Calculated properties

With r²SCAN, we obtain for GaIn5Zn (C2/c) a nearest-neighbour bond length d(Zn–Ga) of 2.67 Å, a nearest-neighbour bond length d(Zn–In) of 2.80 Å and a nearest-neighbour bond length d(In–Ga) of 3.02 Å.